DFT results

intermediate in the aqueous oxidation of the Ge-Ge bond of GeH(OH)2-GeH3 (a cluster model of germanium) by H2O2 with NH3, 3 further explicit waters, etchant at 1 mol/L, its parts already together, multistep oxidation; at this point: adduct by B3LYP-D4/C-PCM → length of the Ge–Ge bond to the leaving group 2.450 Å
second intermediate in the aqueous cleavage of the Ge-Ge bond of Ge(GeH3)(OH)2-GeH3 (a cluster model of germanium) by F⁻, no further explicit waters, etchant at 1 mol/L, associative path; at this point: with the bond broken and a new group on the center by B3LYP-D4/C-PCM → length of the Ge–Ge bond to the leaving group 4.154 Å, germanium–fluorine distance in the new bond 1.807 Å, new bond–leaving group bond angle 104 degrees
second transition state in the aqueous cleavage of the Ge-Ge bond of GeH(GeH3)2-GeH3 (a cluster model of germanium) by F⁻ with NH4⁺, 3 further explicit waters, etchant at 1 mol/L, its parts already together, direct path with no adduct; at this point: Ge-O forms and H transfer by B3LYP-D4/C-PCM → length of the Ge–Ge bond to the leaving group 4.322 Å, magnitude of the imaginary wavenumber 1377 cm⁻¹, Ge-O distance (forming bond) 2.163 Å, angle between the forming bond and the leaving-group bond 43 degrees